{"formula": "KMg4Bi3", "sg": "P4/mmm", "case": "neutral Bi vacancy (4-fold site), 32-atom cell, from the pure elements", "xc": "PET-OMat-S (machine-learned potential)", "energy of formation [eV]": 1.81}
{"formula": "KAg2VO4", "sg": "I-42m", "case": "(100) surface, 5.8 Å film", "xc": "r²SCAN+D3(BJ)-ATM", "computed E_gap [eV]": 1.44}
{"formula": "WTi3", "sg": "Cmcm", "case": "W_Ti^{0} defect (14-fold site), 32 atoms/cell", "xc": "BEEF-vdW", "electronic DOS in a window of about ±0.4 eV centered on the Fermi energy [states/eV per atom]": 1.520}
{"formula": "Au5Co", "sg": "P4/mmm", "case": "(1 0 1)-oriented surface, t_film = 11.1 Å", "xc": "HSE12s", "work function φ [eV]": 4.88}
{"formula": "Pd3IrSc2Si4", "sg": "C222", "xc": "HSE12s", "electronic DOS in a window of about ±0.4 eV centered on the Fermi energy [states/eV per atom]": 0.326}
{"formula": "Mo2SSe2Te", "case": "Cl_S defect in a sheet, 1 in every 6 substituted", "xc": "HSE06", "computed widest gap in the density of states around EF [eV]": 1.540, "computed electronic gap between occupied and empty levels [eV]": 0.000}
{"formula": "Au2Ca5", "sg": "C2/c", "case": "(0 0 1)-oriented surface, t_film = 3.8 Å", "xc": "r²SCAN+D3(BJ)-ATM", "electronic DOS in a window of about ±0.2 eV centered on the Fermi energy [states/eV per atom]": 0.507}
{"formula": "Pt2Rh5", "sg": "I4/mmm", "xc": "PBEsol", "K0 [GPa]": 294}